Simulation summary

Task: estimate the r2SCAN+U result for FeGaAlRhO6 [R3].
Answer: formation enthalpy -2.02 eV atom⁻¹

Q: What does r2SCAN give for a Nb2Mn3Al(11-23) slab [P6_3/mmc]?
A: The surface energy γ is 2.39 J/m^2.

Task: estimate the r2SCAN+U result for Ba2NiPdO5 [P4/nmm].
Answer: highest magnetic moment on any atom 1.39 μ_B, saturation magnetization 0.00 T, absolute DOS spin polarization at EF 100 % and ferromagnetic stabilization energy relative to the lowest competing magnetic order 9 meV per magnetic atom

Task: estimate the r2SCAN result for MgAlGeN3 [P2_1].
Answer: formation enthalpy -1.02 eV atom⁻¹

Task: estimate the r2SCAN+U result for YTi7O12 [C2/c].
Answer: volume per atom 11.5 Å3/atom

Task: estimate the r2SCAN result for Mg3TiN3 [P6_3/mmc].
Answer: shear modulus G 79 GPa and modulus of elasticity 201 GPa

Task: estimate the G₀W₀@r2SCAN (with r2SCAN's spin-orbit coupling added) result for FrCsPtSb2 [Cmcm].
Answer: calculated spin-orbit-corrected G0W0 minimum direct gap 1.56 eV and calculated difference between the direct and fundamental band gaps (G0W0+SOC) 0.16 eV

Task: estimate the r2SCAN result for quaternary Heusler TaFeCoAl.
Answer: density 10.29 g/cm³, decomposition energy ΔEd (compound minus competing phases) 15 meV/atom, E_coh per atom 5.61 eV atom⁻¹ and density of states at the Fermi level 0.26 per eV per atom

Task: estimate the r2SCAN+rVV10 result for La2ZnNiS5 [Pnma].
Answer: volume per atom 20.5 Å3/atom

Task: estimate the r2SCAN result for PtGaSi [R-3m].
Answer: formation enthalpy -0.57 eV atom⁻¹

Q: What does r2SCAN give for TlRuO4 [P2]?
A: The highest magnetic moment on any atom is 1.33 μ_B, the saturation magnetization is 0.07 T and the absolute DOS spin polarization at EF is 7 %.

Task: estimate the r2SCAN+U+rVV10 result for SnVF4 [P21/c].
Answer: highest magnetic moment on any atom 2.23 μ_B, saturation magnetization 0.00 T and ferromagnetic stabilization energy relative to the lowest competing magnetic order -3 meV per magnetic atom

Task: estimate the r2SCAN+rVV10 result for CuAg2P [I4/mmm].
Answer: volume per atom 17.6 Å3/atom

Q: What does r2SCAN+rVV10 give for CrP2N5 [Imm2]?
A: The net magnetization is 0.00 Bohr magnetons per atom.

Q: What does r2SCAN+U give for NiRuO3(OH) [Pm]?
A: The density is 5.84 g/cm³, the decomposition energy ΔEd (compound minus competing phases) is 11 meV/atom and the density of states at the Fermi level is 0.04 per eV per atom.

Task: estimate the r2SCAN+rVV10 result for CaLaYPo4 [Cm].
Answer: calculated electronic band gap 1.09 eV

Q: What does r2SCAN give for LiMn2IrPt2 [P4/mmm]?
A: The shear modulus G is 75 GPa and the modulus of elasticity is 189 GPa.

Task: estimate the r2SCAN result for the (10-12) surface of AlB2-type ZrB2 [P6/mmm].
Answer: surface energy γ 3.54 J/m^2

Q: What does r2SCAN give for GaSi5 [P-3m1]?
A: The volume per atom is 20.1 Å3/atom.

Task: estimate the r2SCAN result for CaMnO3 [Pnma].
Answer: weak magnetic polarization (μ0M) 17.1 mT

Task: estimate the r2SCAN result for Ti4RuGe [P1].
Answer: net magnetization 0.00 Bohr magnetons per atom

Task: estimate the r2SCAN result for Sr2AlSbO5 [P-1].
Answer: volume per atom 16.1 Å3/atom

Q: What does r2SCAN give for Mg2NiTi5N8 [C2/m]?
A: The density is 4.99 g/cm³, the decomposition energy ΔEd (compound minus competing phases) is 39 meV/atom, the E_coh per atom is 5.85 eV atom⁻¹ and the density of states at the Fermi level is 0.27 per eV per atom.

Q: What does r2SCAN give for HfRu3 [Pm-3m]?
A: The shear modulus G is 93 GPa and the modulus of elasticity is 249 GPa.

Q: What does r2SCAN give for Li5NbO4 [P-1]?
A: The density is 3.34 g/cm³, the decomposition energy ΔEd (compound minus competing phases) is 67 meV/atom and the E_coh per atom is 4.73 eV atom⁻¹.

Task: estimate the r2SCANh result for Be4Ga2Ge3SiN10 [P2_1].
Answer: calculated electronic band gap 4.70 eV

Q: What does the relaxation of a second structure type (r2SCAN+rVV10) give for LiAt [F-43m]?
A: The DFT energy gap change upon transition to the B1 (rock-salt) phase is -0.19 eV and the ΔV/V0 (original phase → B1) is -16.9 %.

Q: What does r2SCAN+U give for Ni3Mn2NbO8 [C2/m]?
A: The net magnetization is 0.50 Bohr magnetons per atom.

Q: What does r2SCAN give for a Fe7Co3Al10(001) slab [P2/m]?
A: The surface energy γ is 2.40 J/m^2.

Task: estimate the r2SCAN result for the (331) surface of Ni2RhIn [F-43m].
Answer: surface energy γ 1.64 J/m^2

Task: estimate the r2SCAN result for Mn3PtGa2 [P-6m2].
Answer: highest magnetic moment on any atom 3.80 μ_B, saturation magnetization 0.00 T, absolute DOS spin polarization at EF 0.00 % and ferromagnetic stabilization energy relative to the lowest competing magnetic order -13 meV per magnetic atom

Task: estimate the HSE06 result for Na3GaAs2 [Ibam].
Answer: calculated electronic band gap 1.39 eV